Simulation summary

| Compound | Case | Functional | Remark | Energy above the bulk hexagonal wurtzite phase (P63mc) plus free H2O at 0 K [meV per cation] |
|---|---|---|---|---|
| freestanding AlN thin film with (11-20) orientation and 10 cation layers derived from the wurtzite structure (P63mc) | 4 H2O adsorbed on each surface per 27 Å² cell | r2SCAN on r2SCAN+rVV10 geometries | not checked against measurements | -449.2 |